DFT results

Si(100)-(2×1):H with one H bonded to each Si of every dimer, band of the bend of SiH bonded to three Si (4 modes per cell) at the reacting site before the step Si-H* + HfCp(NMe2)3 → Si-Hf(C5H5)(NMe2)2* + HNMe2, 1.2 nm² cell; r2SCAN+rVV10; harmonic frequency ω of the band's lowest-frequency mode: 612 cm-1; upper end of the band's harmonic frequency range: 622 cm-1